Computed values

Hf5Ru4Ni (P4/mmm)
functional: DFT (r2SCAN)
density of states within about 0.2 eV of the Fermi level: 0.567 states/eV per atom

ordered W0.5Mo0.5Ge (P-6m2, no. 187), (11-20) surface plane, film 9.5 angstroms in thickness
functional: r²SCAN+SOC
density of states within about 0.2 eV of the Fermi level: 0.460 states/eV per atom

Ru-Rh compound RuRh3 (P63/mmc, no. 194)
functional: hybrid DFT (HSE06)
density of states within about 0.2 eV of the Fermi level: 1.132 states/eV per atom

AsSb3Sc6Se2 (C2/m, no. 12), (010) surface plane, film 11.8 angstroms in thickness
functional: TASK
density of states within about 0.2 eV of the Fermi level: 0.456 states/eV per atom

Ag-Cu compound Ag9Cu (P4/m, no. 83), (110) surface plane, film 4.5 angstroms in thickness
functional: DFT (LDA)
remark: doubtful: the k-mesh, or the interpolation on it, may be too coarse
density of states within about 0.2 eV of the Fermi level: 0.235 states/eV per atom

La-Y-Ga compound La4YGa5 (P4/mmm, no. 123), (101) surface plane, film 3.6 angstroms in thickness
functional: DFT (PBEsol)
density of states within about 0.2 eV of the Fermi level: 1.334 states/eV per atom

Ag-Zn-Al compound Ag4Zn5Al (P4/mmm, no. 123)
functional: LDA (VWN)
density of states within about 0.2 eV of the Fermi level: 0.280 states/eV per atom

MoFePtNi (I-4m2)
functional: HSE12s
density of states within about 0.2 eV of the Fermi level: 0.547 states/eV per atom
spin polarisation near the Fermi level: -17.41 %
largest spin moment on one atom: 3.520 μB

Hf2NiSi2 (hafnium nickel silicide) (P4/mbm, no. 127), (100) surface plane, film 9.2 angstroms in thickness
functional: DFT (PBEsol)
density of states within about 0.2 eV of the Fermi level: 0.482 states/eV per atom

ordered Ta0.8Nb0.2 (I4/m, no. 87), (001) surface plane, film 11.5 angstroms in thickness
functional: hybrid DFT (HSE06)
density of states within about 0.2 eV of the Fermi level: 0.769 states/eV per atom

VNiGe (vanadium nickel germanide) (Pnma, no. 62), (001) surface plane, film 3.5 angstroms in thickness
functional: DFT (PBEsol)
density of states within about 0.2 eV of the Fermi level: 1.164 states/eV per atom

Mg-Zn-Al compound Mg3ZnAl (C2/m, no. 12), (110) surface plane, film 12.5 angstroms in thickness
functional: DFT (PBEsol)
density of states within about 0.2 eV of the Fermi level: 0.442 states/eV per atom

Nb-Al compound Nb2Al3 (C2/m, no. 12), (100) surface plane, film 10.4 angstroms in thickness
functional: DFT (r2SCAN)
density of states within about 0.2 eV of the Fermi level: 0.465 states/eV per atom

Pd-Ni compound PdNi5 (P-6m2, no. 187), (11-20) surface plane, film 3.8 angstroms in thickness
functional: vdW-DF-C09
density of states within about 0.2 eV of the Fermi level: 1.629 states/eV per atom
spin polarisation near the Fermi level: -76.10 %
largest spin moment on one atom: 0.862 μB

V-Mo compound VMo4 (C2/m, no. 12), (001) surface plane, film 8.0 angstroms in thickness
functional: r²SCAN+SOC
density of states within about 0.2 eV of the Fermi level: 0.756 states/eV per atom

Ca2Ir2InSn3 (Cm), (010) surface, 10.8 Å film
functional: HSE12s
density of states within about 0.2 eV of the Fermi level: 0.484 states/eV per atom